crystal & symmetry & theory & result \\
\hline
CsGdO$_{8}$S$_{2}$ & P$\bar{3}$, #147 & r²SCAN & mean atomic spin moment of gadolinium including its induced spin density 7 μB \\
Cu2AlCrO4 & P-3m1 & r²SCAN & mean atomic spin moment of chromium including its induced spin density 2.92 μB \\
AlFeO$_{6}$Te & P$\bar{3}$1c, #163 & r2SCAN+U & mean atomic spin moment of iron including its induced spin density 5 μB \\
AlBr$_{7}$Mo & Pc, #7 & r2SCAN+U+rVV10 & mean atomic spin moment of molybdenum including its induced spin density 2 μB \\
Sr2FeScO5 & Cmc21 & r²SCAN & mean atomic spin moment of iron including its induced spin density 4.84 μB \\
Cu$_{2}$F$_{2}$H$_{3}$KO$_{8}$P$_{2}$ & C2/m, #12 & r2SCAN+U & mean atomic spin moment of copper including its induced spin density 1 μB \\
CrCsI$_{3}$ & Pbcn, #60 & r2SCAN+U+rVV10 & mean atomic spin moment of chromium including its induced spin density 4 μB \\
Ga2CrMoO6 & C2/c & r2SCAN+U & mean atomic spin moment of chromium including its induced spin density 3 μB; mean atomic spin moment of molybdenum including its induced spin density 3 μB \\
GdNaO$_{2}$ & I4$_{1}$/amd, #141 & r²SCAN & mean atomic spin moment of gadolinium including its induced spin density 7 μB \\
AgCl$_{6}$MnTl$_{2}$ & I4/m, #87 & r²SCAN & mean atomic spin moment of manganese including its induced spin density 3.99 μB \\
AlTe$_{4}$Ti$_{2}$ & C2/m, #12 & r²SCAN & mean atomic spin moment of titanium including its induced spin density 1.39 μB \\
Cs2KFe(CN)6 & P21/c & r²SCAN & mean atomic spin moment of iron including its induced spin density 1 μB \\